1. orthorhombic YSmS2Br2 [Pmm2]: r²SCAN+rVV10 CB effective mass mn* within the layers 0.98 m₀, n-type DOS effective mass 1.3 m₀, CB effective density of states at room temperature 3.6e+19 per cm³, energy separation to the next conduction band 0.20 eV, effective mass of holes 0.55 m₀, hole mass mh along the layers 0.37 m₀
2. orthorhombic CrAlO2Cl2 [Pmm2]: r²SCAN+U+rVV10 CB effective mass mn* within the layers 2.5 m₀, n-type DOS effective mass 5.2 m₀, CB effective density of states at room temperature 3e+20 per cm³, energy separation to the next conduction band of the same spin 0.00 eV, effective mass of holes 1.4 m₀, hole mass mh along the layers 0.94 m₀
3. triclinic NH4V3O7 [P-1]: r²SCAN+U+rVV10 CB effective mass mn* within the layers 4.9 m₀, n-type DOS effective mass 8.6 m₀, CB effective density of states at room temperature 6.3e+20 per cm³, energy separation to the next conduction band of the same spin 0.00 eV, spin splitting between the conduction band edges 0.26 eV, effective mass of holes 6.3 m₀
4. monoclinic NpO2Br [P21/m]: r²SCAN+rVV10 CB effective mass mn* within the layers 2.7 m₀, n-type DOS effective mass 5.1 m₀, CB effective density of states at room temperature 2.9e+20 per cm³, energy separation to the next conduction band of the same spin 0.03 eV, effective mass of holes 12 m₀, hole mass mh along the layers 14 m₀